Computed values

AlGaAs$_{2}$(001)/molybdenum disilicide interface by r2SCAN with HSE06 band edges (remark: this method failed a lab check: a barrier's change between two contacts on one III–V crystal; this method failed a lab check: a barrier's change between two nitrides or other such compounds on Si or Ge) => electron barrier 0.98 eV, hole barrier 0.75 eV